{"formula": "Fe4 Ru1 Ti5", "sg": "P4/mmm", "xc": "DFT (r2SCAN)", "remark": "without LO-TO splitting", "top optical phonon [cm⁻¹]": 394}
{"formula": "Cu1 Mg1 Sc1 Zn1", "sg": "F-43m", "case": "neutral antisite zinc on the copper sublattice (Zn_Cu), 32-atom supercell, referenced to the pure elements", "xc": "PET-OMAD-S (machine-learned potential)", "defect formation energy [eV]": -0.2}
{"formula": "As1 Sc5 Te5", "sg": "C2/m", "case": "neutral antisite tellurium on the scandium sublattice (Te_Sc) (site 1 of 3), 33-atom supercell, referenced to the pure elements", "xc": "SevenNet-l3i5 (machine-learned potential)", "defect formation energy [eV]": 2.8}
{"formula": "Bi4 In5 Sn2", "sg": "P2/m", "case": "neutral antisite bismuth on the indium sublattice (Bi_In) (site 2 of 3), 33-atom supercell, referenced to the pure elements", "xc": "DFT-PBEsol", "defect formation energy [eV]": 0.1}